DFT results

Within optB88-vdW, As₂AuCoS₂ (space group P2₁) (-3% (010) biaxial strain) is found to have a density of states within about 0.4 eV of the Fermi level of 0.487 states/eV per atom.
Within DFT-PBEsol, CoNi₃Si₈ (space group Pmmm) (+0.75% (001) biaxial strain) is found to have a density of states within about 0.4 eV of the Fermi level of 0.204 states/eV per atom, an energy relative to the unstrained cell of 1.443 meV/atom and a mean in-plane stress, positive in tension of 2.453 GPa.